Within DFT-LDA, iron telluride (Fe2Te) [P-3m1, trigonal] is found to have an atomic orbital magnetic moment (most magnetic element) of 0.032 Bohr magnetons and a Poisson's ratio from the Hill-averaged bulk and shear moduli of 0.291.